According to r2SCAN+rVV10, Eu2AsI [R-3m] has a formation energy from the elements of -1.68 eV per atom.

At the r2SCAN+rVV10 level, Ag2TeCl6 [R-3] shows a formation energy from the elements of -0.72 eV per atom.

According to DFT (r2SCAN), Tm2CoIn8 [P4/mmm] has a formation energy from the elements of -0.35 eV per atom.

At the DFT (r2SCAN) level, HfTiMn2 [P4/mmm] shows a formation energy from the elements of -0.07 eV per atom.

At the DFT (r2SCAN) level, FrPaO3 [Pm-3m] shows a formation energy from the elements of -3.21 eV per atom.

According to DFT (r2SCAN), Fe3NiAl4 [P2/m] has a formation energy from the elements of -0.33 eV per atom.

According to DFT (r2SCAN), Sc2CO [C2/c] has a formation energy from the elements of -2.13 eV per atom.

At the DFT (r2SCAN) level, ScCu6Ga4 [P-6m2] shows a formation energy from the elements of -0.19 eV per atom.

At the DFT (r2SCAN) level, Pd8Bi2As [C2/m] shows a formation energy from the elements of -0.26 eV per atom.

At the r2SCAN+U+rVV10 level, Cs2HgFeBr6 [I4/mmm] shows a formation energy from the elements of -1.25 eV per atom.

At the r2SCAN+rVV10 level, Y2PdTe3 [Pnma] shows a formation energy from the elements of -1.39 eV per atom.

At the DFT (r2SCAN) level, MgTiPd2Al2 [P-3m1] shows a formation energy from the elements of -0.62 eV per atom.

At the DFT (r2SCAN) level, Li2Cu2IrO6 [C2/m] shows a formation energy from the elements of -1.13 eV per atom.

At the DFT (r2SCAN) level, MgIr4Zn8 [I4/mmm] shows a formation energy from the elements of -0.27 eV per atom.

According to r2SCAN+rVV10, AgTe2S [Cm] has a formation energy from the elements of 0.03 eV per atom.

At the DFT (r2SCAN) level, CsHo(SeO4)2 [P-3] shows a formation energy from the elements of -1.72 eV per atom.